## gaseous RhCl2Br, name: bromodichlororhodium
binary-encounter-Bethe (BEB) theory on Hartree-Fock orbitals with an ωB97M-V threshold results
remark: not checked against measurements; Hartree-Fock's electronic state may differ from DFT's; a ground state's spin is unsure
total electron-impact ionization cross section at 10 eV: 0.000509 Å²
total electron-impact ionization cross section at 12 eV: 0.588 Å²
total electron-impact ionization cross section at 15 eV: 2.33 Å²
total electron-impact ionization cross section at 20 eV: 5.82 Å²
total electron-impact ionization cross section at 30 eV: 10.3 Å²
total electron-impact ionization cross section at 50 eV: 13.9 Å²

## CuCl + NH3 → CuH(NH2)Cl (gas phase, oxidative addition)
ωB97X-D3(BJ) results
remark: a species has a lower, rearranged form; a species is a high-lying triplet, not what would really form
change in entropy from reactants to products at 298 K and 1 bar: -100.9 J/(mol K)
change in zero-point energy on reaction: -13.5 kJ/mol

## La5Cu4P4O4Cl2 in I4/mmm, no. 139, DFT-r2SCAN optimised crystal structure
r2SCAN + SOC + Boltzmann transport with a constant mean free path results
remark: the same calculation in r2SCAN missed its lab check; a component's sign depends on the scattering that is assumed; may not be converged; so anisotropic that a polycrystal's value can lie far from the mean; numerically unsure, as it hardly conducts in one direction
ordinary Hall coefficient for B ∥ a and ωcτ ≪ 1 at 295 K (RH < 0 for electrons): 38.3 ×10⁻¹⁰ m³/C
low-field ordinary RH (295 K, H ∥ c): 3.89 ×10⁻¹⁰ m³/C
orientationally averaged weak-field ordinary Hall coefficient at 295 K: 26.8 ×10⁻¹⁰ m³/C

## H migration toward the Al/Sc-terminated (111) face of Al3Sc from just beneath it, hydrogen at 1.1 atoms per nm², moving from its lowest energy minimum at depths of 2.15 to 4.3 Å to its lowest at depths up to 2.15 Å
RPBE on rescaled rev-vdW-DF2 geometries results
remark: not checked against measurements
overall activation energy (no ZPE): 0.10 eV

## 4H-SiC in P6_3mc, no. 186, H-Cl pair (H_i–Cl_C), 4H polytype, charge 0, Cs symmetry, atom: the defect's H, with 1 Si as neighbours
DFT-r2SCAN results
highest single-atom vibrational wavenumber with all other atoms frozen: 2212 cm-1
single-atom vibrational frequency along the axis of intermediate stiffness with all other atoms frozen: 1384 cm-1
Einstein wavenumber along the softest principal axis (all other atoms fixed): 1378 cm-1

## gas-phase oxidative-addition reaction [Ir(acac)(CO)] + SiH2Cl2 → [Ir(SiH2Cl)(acac)Cl(CO)], acac: acetylacetonate
PW6B95-D3(BJ)//ωB97X-D3(BJ) results
remark: the same calculation in ωB97M-V missed its lab check on transition metals' reaction enthalpies
heat of reaction ΔH at 298 K: -188.6 kJ/mol

## amorphous Ga2O3 (a-Ga2O3), O atom (neighbours Ga at 1.82 Å (which has 5 O), Ga at 1.91 Å (5 O), Ga at 2.20 Å (6 O)), defect-free, quenched sample 4, rearranged to a lower-energy structure, broadened by 1 eV, energy axis aligned to the experimental ZnO peak
r2SCAN with a full core hole results
remark: such values missed their lab check; a learned potential made the glass
oxygen K-edge XAS onset (0.25 Mb cross-section threshold): 532.17 eV
center of gravity of the O K-edge absorption from 528 to 548 eV: 538.55 eV
O K-edge XAS peak position (1st of 2 peaks): 533.9 eV
O K-edge absorption peak energy (2nd of 2 peaks): 539.5 eV

## hydrogenated amorphous silicon carbide (SiC:H) with 42% H (modelled as Si40C44H60), reaction Si-H + H2O → Si-OH + H2 of one molecule with one Si-H bond, at one 1.48 Å bond picked as typical, with the attacked Si bonded to H at 1.48, C at 1.85, C at 1.87 and C at 1.89 Å, and the leaving H to 1 Si, with the molecule beside it, before it reacts
r2SCAN+rVV10 results
remark: the glass is a bond-switching model
attacked-Si Bader charge: 2.75 e
q_Bader(leaving H): -0.66 e
Bader charge on the O atom of the molecule: -1.25 e
Bader effective charge of the H atom that undergoes transfer: 0.62 e

## gas-phase dissociation CoCp(CO)(NH3) → CoCp(NH3) + CO
PBE0-D3(BJ)//ωB97X-D3(BJ) results
remark: not checked against measurements; a ground state's spin is unsure
BDE at 0 K: 1.31 eV

## gaseous Si(vinyl)F3, name: trifluoro(vinyl)silane
binary-encounter-Bethe (BEB) theory on Hartree-Fock orbitals with an ωB97M-V threshold results
remark: not checked against measurements
Maxwellian-averaged ionization rate coefficient at an electron temperature of 2 eV: 6.9e-17 m³/s
Maxwellian-averaged ionization rate coefficient at an electron temperature of 3 eV: 7.3e-16 m³/s
Maxwellian-averaged ionization rate coefficient at an electron temperature of 5 eV: 6.3e-15 m³/s
Maxwellian-averaged ionization rate coefficient at an electron temperature of 10 eV: 4.3e-14 m³/s

## interface model 2 of SiO2 on Si(001), Si dangling bond (backed by three Si, a centre of the Pb family) near the interface, 1.1 Å into the Si from interface 1, total charge 0, reaction: Si• + H2 → Si-H + H
r2SCAN+rVV10 + transition-state theory with a kT/h prefactor results
remark: one path at one site in one model; the released atom ends up bonded, not free; the same calculation in HSE06 missed its lab check
log10 kf (kf in s⁻¹, ZPE-corrected) at 125 °C: 3.7
log10 kf (kf in s⁻¹, ZPE-corrected) at 400 °C: 7.7

## a-InGaZnO4 (cooling rate 3 K/ps), O atom (bonded to 1 In, 2 Ga and 1 Zn; 3.43 Å from the defect) at an O vacancy holding one H (charge -1; as H on metal; the missing O was bonded to 1 In, 1 Ga and 2 Zn; nearest metals Zn at 1.6 Å, Zn at 1.9 Å, Ga at 2.2 Å, In at 2.6 Å and Ga at 3.0 Å)
DFT-r2SCAN results
remark: not checked against measurements; a learned potential made the glass; metals trap two of the electrons, and in HSE06 such forms are almost never as stable as charge +1; without the cell's charged background, about 0.2 eV higher per unit of positive charge; with the core hole its sign may differ
initial-state oxygen 1s core-electron binding energy minus its mean value in the film without defects: 0.52 eV
O 1s binding energy shift in the initial-state approximation, relative to the same atom without the defect: 0.06 eV

## aqueous species Ti(OH)(H2O)5²⁺, octahedrally coordinated, doublet spin state
ωB97M-V/SMD//B3LYP-D4 with no outer waters results
E_HOMO: -8.964 eV
lowest unoccupied MO energy (orbital may be spatially diffuse): 0.325 eV
implicit solvation energy: -974.2 kJ/mol
dipole moment in the center-of-mass frame: 11.04 D

## hydroxylated α-cristobalite SiO2(101) with 4.9 single silanols per nm², etch step (*CH2)(*O)2SiF + HF(g) → (*O)2SiF2 + *CH3 (HF breaking the Si-C back bond; CH2 in place of one of the site's O neighbours), surface unit cell of 1.63 nm²
HSE06-D3(BJ)//r2SCAN+rVV10 results
remark: r2SCAN+rVV10 missed its lab check on barriers
E(TS) − E(adsorbed state): 2.46 eV
apparent activation barrier relative to the separated reactants: 1.78 eV
reverse activation energy: 2.18 eV

## protonolysis reaction Ni(CH2CHCH2)2(g) + HCl(g) → Ni(CH2CHCH2)Cl(g) + CH3CHCH2(g)
ωB97X-D3(BJ) results
activation entropy ΔS‡ at 298 K and 1 bar for the singlet pathway from isolated reactants: -134.5 J/(mol K)
ZPE contribution to ΔH‡ relative to the separated reactants on the singlet surface: 1.5 kJ/mol

## gaseous Bi(OtBu)3, name: tris(tert-butoxo)bismuth
ωB97M-V//ωB97X-D3(BJ) results
change in cation energy upon geometry optimization from the neutral structure: -0.50 eV